Computed values

Q: What does r2SCAN give for In2BiSb in P21/m, monoclinic (-0.75% biaxial strain in the (100) plane) (remark: doubtful: it relaxed to a cell whose proportions differ from the given one's by over 8%)?
A: The electronic density of states near the Fermi level (within about 0.2 eV) is 0.274 states/eV per atom, the E_strain is 0.232 meV per atom and the mean biaxial stress (tension positive) is -0.282 GPa.